First-principles data

When amorphous Ga-Zn-O with Ga:Zn = 1:2 (pristine structure from quench run 3) is calculated with HSE06 ΔSCF on r2SCAN geometries (remark: such values missed their lab check; a learned potential made the glass), the offset of the mean oxygen 1s minus gallium 2p binding-energy difference from the crystalline beta-Ga₂O₃ value is -0.12 eV and the offset of the average oxygen 1s minus zinc 2p binding-energy difference from the crystalline ZnO value is -0.07 eV.